DFT results

| formula | space group | method | result | expt. |
|---|---|---|---|---|
| 4H-ZnS | P63mc | r2SCANh | calculated lowest direct bandgap 3.41 eV; mass density 4.13 g/cm³; E$_{compound}$ − E$_{competing}$ phases -619 meV atom⁻¹ | band gap = 3.85 eV (4H); ZnS (hexagonal, P63mc): density = 4.09 g/cm³ |
| AlB2-type yttrium diboride | P6/mmm | r²SCAN | mass density 5.04 g/cm³; E$_{compound}$ − E$_{competing}$ phases -5 meV atom⁻¹; atomisation energy per atom 6.13 eV atom⁻¹; electronic DOS g(E$_{F}$) 0.28 per eV per atom | density = 5.05 g/cm³ (AlB2 type, calculated from lattice parameters) |
| trigonal MgTiTe$_{2}$ (magnesium titanium telluride) | P-3m1 | a learned potential, on a structure that the potential relaxed and DFT didn't | MLIP-relaxed volume (no DFT relaxation) 24.41 A^3/atom; energy of formation ΔE$_{f}$ from a machine-learned interatomic potential at the geometry optimized with that potential rather than DFT -0.805 eV atom⁻¹; MLP-predicted formation energy with respect to competing phases for a structure relaxed by the MLP only, without DFT 126 meV atom⁻¹ | - |
| tetragonal CuFeF$_{6}$ (copper iron fluoride) | P4$_{2}$/n | r2SCAN+U | net magnetic moment μ 0.4 Bohr magnetons per atom | - |